Calculated properties

Q: What does GGA-PBE give for ordered Ta₀.₅Nb₀.₅N (space group No. 156)?
A: The volume is 13.2 Å³/atom.

Q: What does DFT-LDA give for Al₂In₂BiAs₂Sb (space group No. 25) (uniaxial strain ∥ [010]: -1%)?
A: The volume is 28.2 Å³/atom.

Task: estimate the GGA-PBEsol result for intermetallic Fe₂PtCo (space group No. 47).
Answer: magnetic moment 1.83 μB/atom

Q: What does SevenNet-0+D3(BJ) (machine-learned potential) give for β-Si3N4 (space group P63/m) (-1% biaxial strain in the (10-10) plane)?
A: The energy relative to the unstrained cell is 2.969 meV/atom and the mean in-plane stress, positive in tension is -4.595 GPa.

Task: estimate the DFT-LDA result for CuIn2GeO6 (space group P-6m2) (+3% biaxial strain in the (11-20) plane) (remark: doubtful).
Answer: density of states within about 0.2 eV of the Fermi level 0.150 states/eV per atom and spin polarisation near the Fermi level -9.28 %

Q: What does GGA-PBEsol give for Cu3In (space group Pm-3m) (on the lattice of Ag3In) (remark: without LO-TO splitting)?
A: The highest zone-center phonon is 98 cm-1.

Q: What does r²SCAN give for magnesium cadmium zinc sulfide (MgCdZnS₃) (space group No. 156)?
A: The electron effective mass is 0.21 m_e.

Q: What does GGA-PBEsol give for intermetallic PtNi₃Al₄ (space group No. 123) (biaxially strained by +2% in the (100) plane, cell otherwise fixed)?
A: The density of states within about 0.2 eV of the Fermi level is 0.416 states/eV per atom.

Q: What does CHGNet 0.3.0 (machine-learned potential) give for Pb2ZrHfO6 (space group Pmm2) (+1.6% uniaxial strain along [001])?
A: The energy relative to the unstrained cell is 0.780 meV/atom and the uniaxial stress, positive in tension is 0.934 GPa.

Q: What does GGA-PBEsol give for Hg2Zn2S3Se (space group P3m1)?
A: The lattice constant a is 3.984 Å, the lattice constant c is 13.37 Å, the density is 6.388 g/cm³ and the mean distance to the nearest neighbour is 2.408 Å.

Q: What does DFT-LDA give for magnesium zinc oxide (MgZn₂O₃) (space group No. 186)?
A: The formation energy is -2.01 eV/atom.

Q: What does GGA-PBE give for ordered Al₀.₅In₀.₅N (space group No. 166) (remark: without LO-TO splitting)?
A: The highest zone-center phonon is 589 cm-1.

Task: estimate the GGA-PBE result for 4H-SiC (space group P63mc) (-1.6% biaxial strain in the (11-20) plane).
Answer: hole mass (harmonic mean over directions) 0.599 m_e
In experiments on unstrained SiC (4H, P63mc), the hole mass is 1 m_e (300 K).

Task: estimate the PET-OMAD-S (machine-learned potential) result for PbFCl-type SrFBr.
Answer: volume 21.2 Å³/atom

Q: What does GGA-PBE give for ZnFeNiO4 (space group Imma)?
A: The volume is 10.1 Å³/atom.

Q: What does GGA-PBEsol give for CdHgSSe (space group No. 25)?
A: The bulk modulus is 56 GPa.

Q: What does GFN1-xTB (tight binding) give for Ga₄InP₃As₂ (space group No. 8)?
A: The volume is 23.3 Å³/atom.

Task: estimate the r²SCAN result for MoSiC₂ (space group No. 115) (under biaxial strain of +2% in the (001) plane).
Answer: density of states within about 0.2 eV of the Fermi level 0.666 states/eV per atom, mean Fermi velocity 3.886 10⁵ m/s and mean in-plane stress, positive in tension 5.547 GPa

Task: estimate the r²SCAN result for Sc2GeHfO7 (space group Cm).
Answer: hole mass (harmonic mean over directions) 3.163 m_e

Q: What does PET-OMat-S (machine-learned potential) give for intermetallic Be₂LiZnAl₂ (space group No. 6) (remark: without LO-TO splitting)?
A: The highest zone-center phonon is 582 cm-1.

Q: What does GGA-PBE give for zinc-blende niobium nitride?
A: The formation energy is -0.75 eV/atom.
As measured, NbN (phase not stated) has a formation enthalpy of -59 kcal/mol (298 K).

Q: What does rev-vdW-DF2 give for CuCrNI (space group No. 160) (under an applied pressure of 4 GPa) (remark: not the ground state)?
A: The lattice constant a is 3.388 Å, the lattice constant c is 19.80 Å, the density is 6.490 g/cm³, the mean distance to the nearest neighbour is 2.106 Å, the shortest distance from Cu to its first shell of neighbours is 1.894 Å and the longest distance from Cu to its first shell of neighbours is 1.894 Å.

Q: What does GW (G0W0@LDA) give for t-hafnium oxide (uniaxial strain ∥ [100]: +3%)?
A: The calculated band gap is 6.30 eV.
In experiments on unstrained HfO2 (monoclinic, P21/c), the band gap is 5.7 eV.

Q: What does GGA-PBE give for intermetallic AuNiSn₂ (space group No. 187)?
A: The volume is 20.4 Å³/atom.